With RPBE//r²SCAN+rVV10, we obtain for the reaction Al(CH3)2* + F* → Al vacancy + AlF(CH3)2(g) at a top Al atom (originally bonded to 5 F) on amorphous form of AlF3 (1.39 nm² cell) (remark: not checked against measurements; a state may be metastable; one site of one small amorphous model) an E_des of the etch product of 1.03 eV.